Q: What does r²SCAN give for Ge₃Hf₃N₈ (space group #6)?
A: The mean distance from the Hf site to its 4 nearest neighbours is 2.014 Å.